DFT results

YScMn2Si2C [Cm]
functional: r²SCAN + SOC
magnetic anisotropy constant: 0.15 MJ/m³
magnetic anisotropy energy: 0.052 meV per magnetic atom

Zr3Mn2Au [P4/mmm]
functional: r²SCAN + SOC
magnetic anisotropy constant: 0.55 MJ/m³
magnetic anisotropy energy: 0.20 meV per magnetic atom
magnetic anisotropy field: 2.9 T